Computed values

formula  space group  case  functional  remark  mean electron effective mass [electron masses]  lab value
GaAl2P2As  I-4m2  -  mBJ  doubtful  0.39  -
rhombohedral RbO3Cl  R3m, rhombohedral  -  WC  -  1.16  -
cubic BAs  F-43m  -1.5% biaxial strain in the (001) plane  PBE+D3(BJ)  -  0.29  -
tetragonal Zn2SeTe  P-4m2, tetragonal  +2% [001] uniaxial strain  r2SCAN+rVV10  -  0.12  -
tetragonal PbTiO3  P4mm  -  PBEsol  doubtful  0.83  -
tetragonal AlGaP2  P-4m2, tetragonal  (110) in-plane biaxial strain of +2.4%  PBEsol  -  0.34  -
cubic CaF2  Fm-3m, cubic  -  PBE  -  0.55  -
scheelite-type WSrO4  -  -  LDA  -  2.92  -
tetragonal SnCsP  P4/nmm, tetragonal  -  RPBE  -  1.25  -
rocksalt BaS  Fm-3m, cubic  (001) in-plane biaxial strain of +1%  r2SCAN+D3(BJ)  doubtful  0.43  -
zinc-blende ZnS  F-43m  -  PBEsol  -  0.17  electron mass = 0.34 m_e (cubic)
Li3As  Fm-3m  -  PBE  -  0.41  -
In2AlP2Sb  I-4m2  -  PBE  -  0.06  -
trigonal GaScN2  P3m1, trigonal  +2% biaxial strain parallel to (0001), zero out-of-plane strain  r2SCAN  -  0.20  -
trigonal GaScYN3  P3m1, trigonal  at the lattice parameters of YScInN3  LAK  -  0.45  -
tetragonal BAlN2  P-4m2, tetragonal  -  PBE  -  0.42  -
AlB2P2As  I-4m2  -  mBJ  doubtful  0.36  -
cubic BaF2  -  pressurized to 5 GPa  LAK  -  0.50  -
rhombohedral KNbO3  R3m  at 4 GPa  WC  -  0.55  -
rhombohedral NaNCO  R3m, rhombohedral  pressurized to 2.5 GPa  SCAN  doubtful: the cell isn't fully relaxed  0.61  -
rock-salt CaO  Fm-3m  -  PBE  -  0.59  CaO (phase not stated): electron mass = 0.68 m_e (700 to 800 K, polaron, Hall mobility)
chalcopyrite AlGaAs2  -  -  LDA  -  0.06  -
NaCl-type CaS  -  -2% [001] uniaxial strain  PBEsol  doubtful  0.40  -
wurtzite BP  -  (11-20) in-plane biaxial strain of +0.8%  PBE  -  0.35  unstrained BP (zincblende, F-43m): electron mass = 0.67 m_e (300 K)
CdTe  -  pressurized to 1 GPa  PBEsol  -  0.06  CdTe (cubic, F-43m) at ambient pressure: electron mass = 0.096 m_e
tetragonal AlGa2As3  I-4m2, tetragonal  +1.5% [100] uniaxial strain  PBEsol  -  0.05  -
trigonal SiC  P3m1, trigonal  pressurized to 2.5 GPa  GFN1-xTB (tight binding)  -  0.60  SiC (α, wurtzite, P63mc) at ambient pressure: electron mass = 0.6 m_e
TiSiC2  P3m1  -  TPSS  doubtful  0.29  -
rhombohedral ZrSiC2  R3m, rhombohedral  +1.5% [0001] uniaxial strain  PBEsol+SOC  -  0.49  -
tetragonal Li2CN2  I4/mmm, tetragonal  pressurized to 6 GPa  PBEsol  -  0.69  -
AlN  -  (0001) in-plane biaxial strain of +1.5%  LDA (VWN)  -  0.30  -
cubic Li2NaP  Fm-3m, cubic  -  PBEsol  -  0.31  -